First-principles data

Calculations on trigonal CdSnF<sub>6</sub> (P312) with G0W0+BSE yield an E<sub>b</sub> (lowest direct exciton) of 1.315 eV and an index of refraction at 589 nm (excitons included) of 1.528.
With HSE06+BSE, we obtain for trigonal Ba<sub>3</sub>PbZr<sub>2</sub>O<sub>9</sub> (P-3m1) an E<sub>b</sub> (lowest direct exciton) of 0.718 eV and an index of refraction at 589 nm (excitons included) of 2.268.
Calculations on tetragonal Rb<sub>2</sub>MgSiO<sub>4</sub> (I-42m) with HSE06+BSE yield an E<sub>b</sub> (lowest direct exciton) of 0.815 eV, an energy of the first bright exciton of 4.595 eV and an index of refraction at 589 nm (excitons included) of 1.782.
Calculations on tetragonal Rb<sub>2</sub>HfIBr<sub>5</sub> (I4mm) with HSE06+BSE yield an E<sub>b</sub> (lowest direct exciton) of 1.097 eV, an energy of the first bright exciton of 2.845 eV and an index of refraction at 589 nm (excitons included) of 2.152.
Calculations on rhombohedral ScAlO<sub>3</sub> (R-3) with HSE06+BSE yield an E<sub>b</sub> (lowest direct exciton) of 0.946 eV, an energy of the first bright exciton of 5.509 eV and an index of refraction at 589 nm (excitons included) of 2.039.
As measured, LiIO3 (P63) has a refractive index of 1.883 (hexagonal, at 633 nm). Calculations on hexagonal LiIO<sub>3</sub> with HSE06+BSE yield an E<sub>b</sub> (lowest direct exciton) of 1.073 eV, an energy of the first bright exciton of 4.240 eV and an index of refraction at 589 nm (excitons included) of 2.091.
Calculations on ScNbO4 (C2/m) with G0W0+BSE yield an E<sub>b</sub> (lowest direct exciton) of 0.767 eV, an energy of the first bright exciton of 4.901 eV and an index of refraction at 589 nm (excitons included) of 2.135.
Measurements on unstrained Li2O (antifluorite (C1), Fm-3m) find a refractive index of 1.644 (at 589 nm). With HSE06+BSE, we obtain for Li2O (Pnma) (+1% uniaxial strain along [010], other dimensions held) an E<sub>b</sub> (lowest direct exciton) of 0.935 eV, an energy of the first bright exciton of 6.450 eV and an index of refraction at 589 nm (excitons included) of 1.811.
Calculations on elpasolite Cs<sub>2</sub>KCuF<sub>6</sub> (-1.6% (111) biaxial strain) with G0W0+BSE yield an E<sub>b</sub> (lowest direct exciton) of 4.907 eV and an energy of the first bright exciton of 4.798 eV.
Calculations on cubic perovskite CsMgCl<sub>3</sub> (Pm-3m) with HSE06+BSE yield an E<sub>b</sub> (lowest direct exciton) of 0.724 eV, an energy of the first bright exciton of 4.969 eV and an index of refraction at 589 nm (excitons included) of 1.848.
With HSE06+BSE, we obtain for monoclinic LaYTa<sub>2</sub>O<sub>8</sub> (P2) (+1.2% (001) biaxial strain) (remark: doubtful) an E<sub>b</sub> (lowest direct exciton) of 1.004 eV and an index of refraction at 589 nm (excitons included) of 2.173.
With HSE06+BSE, we obtain for tetragonal HfZrSi<sub>2</sub>O<sub>8</sub> (I-4) ((001) in-plane biaxial strain of +2.4%, no out-of-plane cell relaxation) an E<sub>b</sub> (lowest direct exciton) of 0.929 eV, an energy of the first bright exciton of 5.068 eV and an index of refraction at 589 nm (excitons included) of 2.107.
Calculations on cubic AlVO<sub>4</sub> (F-43m) with HSE06+BSE yield an E<sub>b</sub> (lowest direct exciton) of 2.844 eV and an energy of the first bright exciton of 2.806 eV.
Calculations on tetragonal K<sub>2</sub>AlH<sub>5</sub> (P4/mmm) with G0W0+BSE yield an E<sub>b</sub> (lowest direct exciton) of 0.855 eV and an index of refraction at 589 nm (excitons included) of 1.734.
Calculations on trigonal AlB<sub>5</sub>N<sub>6</sub> (P3m1) (at a pressure of 5 GPa) with HSE06+BSE yield an E<sub>b</sub> (lowest direct exciton) of 0.803 eV, an energy of the first bright exciton of 5.473 eV and an index of refraction at 589 nm (excitons included) of 2.203.
Calculations on RbSrH2F (P4/mmm) with HSE06+BSE yield an E<sub>b</sub> (lowest direct exciton) of 0.891 eV, an energy of the first bright exciton of 2.854 eV and an index of refraction at 589 nm (excitons included) of 1.881.